Pt2Al (Pnma)
functional: optB88-vdW//rev-vdW-DF2
harmonic enthalpy of formation at 298 K: -0.867 eV/atom

BPd3 (Pnma)
functional: RPBE//rev-vdW-DF2
remark: not checked against measurements; counts from a falsely ferromagnetic state of an element
harmonic enthalpy of formation at 298 K: -0.270 eV/atom

I2Mo (Cmce)
functional: optB88-vdW//rev-vdW-DF2
remark: not checked against measurements
harmonic enthalpy of formation at 298 K (from solid Mo and I2 gas at 1 bar): -0.660 eV/atom

Cl3OW (P42/mnm)
functional: r2SCAN+rVV10//rev-vdW-DF2
remark: not checked against measurements; has imaginary modes
harmonic enthalpy of formation at 298 K (from solid W and O2 gas at 1 bar and Cl2 gas at 1 bar): -1.469 eV/atom

Br4Zr (P2/c)
functional: optB88-vdW//rev-vdW-DF2
remark: not checked against measurements; has imaginary modes
harmonic enthalpy of formation at 298 K (from solid Zr and Br2 gas at 1 bar): -1.727 eV/atom

CuI (P63mc)
functional: rev-vdW-DF2
remark: not checked against measurements
harmonic enthalpy of formation at 298 K (from solid Cu and I2 gas at 1 bar): -0.319 eV/atom

I4Pt (Pbca)
functional: r2SCAN+rVV10//rev-vdW-DF2
remark: not checked against measurements
harmonic enthalpy of formation at 298 K (from solid Pt and I2 gas at 1 bar): -0.474 eV/atom

B6Nb5 (Cmmm)
functional: RPBE//rev-vdW-DF2
remark: not checked against measurements
harmonic enthalpy of formation at 298 K: -0.800 eV/atom

osbornite (NTi)
functional: rev-vdW-DF2
remark: not checked against measurements
harmonic enthalpy of formation at 298 K (from solid Ti and N2 gas at 1 bar): -1.909 eV/atom

C36 NbZn2 (P63/mmc)
functional: r2SCAN+rVV10//rev-vdW-DF2
remark: not checked against measurements
harmonic enthalpy of formation at 298 K: -0.243 eV/atom

skutterudite IrP3 (Im-3)
functional: rev-vdW-DF2
remark: not checked against measurements
harmonic enthalpy of formation at 298 K (from solid Ir and black phosphorus): -0.650 eV/atom

Cl4Hf (P2/c)
functional: RPBE//rev-vdW-DF2
remark: not checked against measurements; has imaginary modes
harmonic enthalpy of formation at 298 K (from solid Hf and Cl2 gas at 1 bar): -1.753 eV/atom

Hf3Si2 (P4/mbm)
functional: RPBE//rev-vdW-DF2
harmonic enthalpy of formation at 298 K: -0.773 eV/atom

AlB2 (P6/mmm)
functional: optB88-vdW//rev-vdW-DF2
remark: not checked against measurements
harmonic enthalpy of formation at 298 K: -0.045 eV/atom

tolbachite (Cl2Cu) (C2/m)
functional: rev-vdW-DF2
remark: not checked against measurements; open d shells are described poorly without a U
harmonic enthalpy of formation at 298 K (from solid Cu and Cl2 gas at 1 bar): -0.628 eV/atom

Br5Nb (Pnma)
functional: rev-vdW-DF2
remark: not checked against measurements
harmonic enthalpy of formation at 298 K (from solid Nb and Br2 gas at 1 bar): -1.121 eV/atom